formula & functional & remark & migration barrier of the pair of substitutional Ni and a vacancy on Cu sites (along [1-10]) [eV] & migration barrier of the pair of substitutional Ni and a vacancy on Cu sites (along [11-4]) [eV] & migration barrier of the Ni interstitial or interstitialcy (along [1-10]) [eV] & migration barrier of the Ni interstitial or interstitialcy (along [11-4]) [eV] \\
\hline
Ni diffusion along the Σ9 (221)[1-10] STGB in fcc Cu & DFT (PBEsol) & the same calculation in r2SCAN missed its lab check & 0.47 & 0.47 & 0.40 & 0.52 \\